Calculated properties

PbZrO3 (PZO) (space group P4mm) by PBE (remark: doubtful: it includes the strain energy of another functional's geometry) → E_f -2.47 eV atom⁻¹